Computed values

When a Zn atom (bonded to 4 O at 1.87 to 2.08 Å) in amorphous In-Ga-Zn-O (In:Ga:Zn = 3:1:2) (defect-free, quenched sample 4) is calculated with LAK on r²SCAN geometries (remark: such values missed their lab check; a learned potential made the glass), the ⁶⁷Zn quadrupole coupling C_Q (eQV_zz/h) is 22.0 MHz.

We ran HSE06 on r²SCAN geometries on a Zn atom (bonded to 4 O; 3.93 Å from the defect) at an O vacancy holding one H (charge -1; as H on metal; the missing O was bonded to 2 Ga and 1 Zn; nearest metals Ga at 1.7 Å, Zn at 1.8 Å, Ga at 2.5 Å, Zn at 3.1 Å and Zn at 3.3 Å) in amorphous GaZnO_x (Ga/Zn = 1/5) (remark: such values missed their lab check; a learned potential made the glass; metals trap two of the electrons, and in HSE06 such forms are almost never as stable as charge +1) and found that its ⁶⁷Zn quadrupole coupling C_Q (eQV_zz/h) is 27.1 MHz.

We ran r²SCAN on a Zn atom (bonded to 4 O; 3.66 Å from the defect) at an O vacancy holding one H (charge +1; as H on metal; the missing O was bonded to 2 In and 1 Zn; nearest metals In at 1.9 Å, In at 2.0 Å, In at 3.2 Å, Zn at 3.4 Å and In at 3.4 Å) in low-density amorphous InGaZnO4 (5.53 g/cm³) (remark: such values missed their lab check; a learned potential made the glass; includes a lasting rearrangement of the glass; the sign means little, as η is near 1) and found that its ⁶⁷Zn quadrupole coupling C_Q (eQV_zz/h) is -10.6 MHz and its asymmetry parameter of the nuclear quadrupole interaction is 0.96.

We ran LAK on r²SCAN geometries on a Zn atom (bonded to 4 O; 3.61 Å from the defect) at an O vacancy (charge 0; the missing O was bonded to 2 In and 1 Ga; nearest metals Ga at 1.6 Å, In at 1.8 Å, In at 1.9 Å, In at 3.1 Å and Ga at 3.3 Å) in amorphous In-Ga-Zn oxide (In:Ga:Zn = 4:2:3) (remark: such values missed their lab check; a learned potential made the glass) and found that its ⁶⁷Zn quadrupole coupling C_Q (eQV_zz/h) is -18.8 MHz.